First-principles data

Calculations on tetragonal MnRbSe$_{2}$ (I$\bar{4}$m2) with PBEsol yield a density of states within about 0.2 eV of the Fermi level of 0.458 states/eV per atom, a mean Fermi velocity of 3.272 10⁵ m/s, a spin polarisation near the Fermi level of 99.98 %, a largest spin moment on one atom of 3.675 μB, a magnetocrystalline anisotropy (positive for an easy axis) of -0.004 meV/atom and a magnetocrystalline anisotropy per volume (positive for an easy axis) of -0.025 MJ/m³. Calculations on orthorhombic AgPt$_{2}$PdO$_{6}$ (Cmmm) (+2.4% equibiaxial strain in (001)) with PBEsol yield a density of states within about 0.2 eV of the Fermi level of 0.386 states/eV per atom, an energy relative to the unstrained cell of 13.25 meV/atom and a mean in-plane stress, positive in tension of 7.751 GPa. With OFR2, we obtain for BaSrCaFeO6 (F-43m) a density of states within about 0.2 eV of the Fermi level of 0.362 states/eV per atom, a spin polarisation near the Fermi level of -99.29 % and a largest spin moment on one atom of 2.257 μB. Calculations on tetragonal Pt$_{3}$ReSc$_{2}$Si$_{4}$ (P$\bar{4}$m2) with r2SCAN yield a density of states within about 0.2 eV of the Fermi level of 0.383 states/eV per atom. With HSE06, we obtain for Ca2Pt2Al (Immm) (+1.5% uniaxial strain along [001]) a density of states within about 0.2 eV of the Fermi level of 0.300 states/eV per atom. Calculations on monoclinic Nb$_{2}$Ta$_{2}$Ti$_{2}$C$_{3}$ (C2/m) with rSCAN yield a density of states within about 0.2 eV of the Fermi level of 0.500 states/eV per atom. With revTPSS, we obtain for rhombohedral CuGeBiSe (R3m) a density of states within about 0.2 eV of the Fermi level of 0.131 states/eV per atom. With BEEF-vdW, we obtain for RuGeO4 (Cmmm) (on the lattice of RuWO4) a density of states within about 0.2 eV of the Fermi level of 0.737 states/eV per atom. Calculations on Au4Ag2Bi3 (C2/m) (on the lattice of Au4Ag2In3) with PBEsol yield a density of states within about 0.2 eV of the Fermi level of 0.360 states/eV per atom. Calculations on cubic Bi$_{2}$CdGa (Fm$\bar{3}$m) with LDA (remark: doubtful) yield a density of states within about 0.2 eV of the Fermi level of 0.465 states/eV per atom and a mean Fermi velocity of 9.962 10⁵ m/s. With HSE06, we obtain for PdNiCu3 (C2/c) a density of states within about 0.2 eV of the Fermi level of 0.352 states/eV per atom. Calculations on tetragonal SnCoCa (P4/nmm) with LDA yield a density of states within about 0.2 eV of the Fermi level of 1.022 states/eV per atom and a largest spin moment on one atom of 0.003 μB. Calculations on HgGaSe2 (I4/mcm) (at 4 GPa) with r2SCAN yield a density of states within about 0.2 eV of the Fermi level of 0.403 states/eV per atom. Calculations on tetragonal Pt$_{6}$CrMo (P4/mmm) (+2% equibiaxial strain in (100)) with r2SCAN yield a density of states within about 0.2 eV of the Fermi level of 0.767 states/eV per atom, a spin polarisation near the Fermi level of 44.81 %, a largest spin moment on one atom of 3.567 μB, an energy relative to the unstrained cell of 11.13 meV/atom and a mean in-plane stress, positive in tension of 5.690 GPa. Calculations on monoclinic InSb (C2/m) with OFR2 yield a density of states within about 0.2 eV of the Fermi level of 0.526 states/eV per atom and a mean Fermi velocity of 11.32 10⁵ m/s. With HSE06, we obtain for trigonal ZrHf$_{2}$S$_{3}$Te$_{3}$ (P3m1) a density of states within about 0.2 eV of the Fermi level of 0.168 states/eV per atom. With PBEsol, we obtain for tetragonal Pt$_{2}$YGe$_{2}$ (P4/nmm) (P = 6 GPa) a density of states within about 0.2 eV of the Fermi level of 0.485 states/eV per atom. With OFR2, we obtain for cubic CoFe$_{3}$N$_{4}$ (P$\bar{4}$3m) a density of states within about 0.2 eV of the Fermi level of 0.472 states/eV per atom. Calculations on tetragonal Zn$_{2}$WTi$_{5}$ (I4/mmm) with HISS yield a density of states within about 0.2 eV of the Fermi level of 0.638 states/eV per atom. Calculations on orthorhombic PtVTa$_{5}$Sb (Pmm2) with rev-vdW-DF2 yield a density of states within about 0.2 eV of the Fermi level of 1.284 states/eV per atom, a spin polarisation near the Fermi level of 1.93 % and a largest spin moment on one atom of 0.675 μB. With MGGAC, we obtain for orthorhombic Zn$_{3}$N$_{2}$ (Fmmm) (-3.6% [001] uniaxial strain) a density of states within about 0.2 eV of the Fermi level of 0.048 states/eV per atom. With HLE17, we obtain for trigonal Sn$_{2}$PtCo$_{2}$Pd (P3m1) (in the PdCo$_{2}$PtGe$_{2}$ lattice) a density of states within about 0.2 eV of the Fermi level of 0.579 states/eV per atom. Calculations on orthorhombic SnSi$_{4}$C (Imm2) (-2.4% equibiaxial strain in (001)) with rSCAN yield a density of states within about 0.2 eV of the Fermi level of 0.201 states/eV per atom. Calculations on Ag9Au (Pmmm) with r²SCAN+SOC (remark: doubtful: the k-mesh, or the interpolation on it, may be too coarse) yield a density of states within about 0.2 eV of the Fermi level of 0.258 states/eV per atom.